DFT results

[r2SCAN] ZrNiCu2 (Pnma): enthalpy of formation = -0.14 eV atom⁻¹
[HSE06] tetragonal WRu2O6 (P42/mnm): enthalpy of formation = -1.46 eV atom⁻¹
[r2SCAN] cubic Pd3Ni2B (P4332): enthalpy of formation = -0.04 eV atom⁻¹
[B3LYP] cubic Ta2MgN4 (Fd-3m): enthalpy of formation = -1.20 eV atom⁻¹
[r2SCAN] tetragonal Ga2Co (P4/mmm): enthalpy of formation = -0.20 eV atom⁻¹
[r2SCAN+D4] Sb (Imma): enthalpy of formation = 0.01 eV atom⁻¹; vs experiment: Sb (amorphous, IV explosive): formation enthalpy = 0.11 eV/atom (298 K)
[r2SCAN+U] Co3MnO4 (Pmn21): enthalpy of formation = -1.41 eV atom⁻¹
[r2SCAN+rVV10] triclinic SnZnSiO5 (P-1): enthalpy of formation = -2.23 eV atom⁻¹
[r2SCAN+rVV10] monoclinic PtAgSe2 (C2/m): enthalpy of formation = -0.31 eV atom⁻¹
[r2SCAN+rVV10] tetragonal AlSi2Bi (I4/mmm): enthalpy of formation = 0.38 eV atom⁻¹
[r2SCAN+U] triclinic Mg2V2P2O9HF (P-1): enthalpy of formation = -2.60 eV atom⁻¹
[r2SCAN] orthorhombic GaSbO4 (P21212), spin polarization neglected: enthalpy of formation = -1.78 eV atom⁻¹